Calculated properties

Sc2Co (I4/mcm) | PBEsol+DMFT | largest lasting moment of a d shell in the paramagnet 0.057 μB | largest instantaneous moment of a d shell 1.407 μB | mass enhancement of the quasiparticles 1.056
Co2Si (P-62m, No. 189), lattice parameters set to Pd2Si values | PBEsol+DMFT | largest lasting moment of a d shell in the paramagnet 1.258 μB | largest instantaneous moment of a d shell 1.719 μB | mass enhancement of the quasiparticles 3.472
CuAl2-type Ta2Ni (I4/mcm, No. 140) | PBEsol+DMFT | largest lasting moment of a d shell in the paramagnet 0.050 μB | largest instantaneous moment of a d shell 1.083 μB | mass enhancement of the quasiparticles 1.052
Sc3Ni2Ga (P4/mmm, No. 123) | PBEsol+DMFT | largest lasting moment of a d shell in the paramagnet 0.068 μB | largest instantaneous moment of a d shell 1.020 μB | mass enhancement of the quasiparticles 1.148
MnCoPtNi (Pmmm, No. 47), ε_biax = -1.5% in the (001) plane | PBEsol+DMFT | largest lasting moment of a d shell in the paramagnet 3.638 μB | largest instantaneous moment of a d shell 3.790 μB
Fe2Pd3Zn (P4/mmm, No. 123) | PBEsol+DMFT | largest lasting moment of a d shell in the paramagnet 2.821 μB | largest instantaneous moment of a d shell 2.945 μB
YNi2B2C (I4/mmm, No. 139) | PBEsol+DMFT | largest lasting moment of a d shell in the paramagnet 0.050 μB | largest instantaneous moment of a d shell 1.044 μB | mass enhancement of the quasiparticles 1.171
BaNiSe3 (P63/mmc, No. 194) | PBEsol+DMFT | largest lasting moment of a d shell in the paramagnet 0.137 μB | largest instantaneous moment of a d shell 0.979 μB | mass enhancement of the quasiparticles 1.133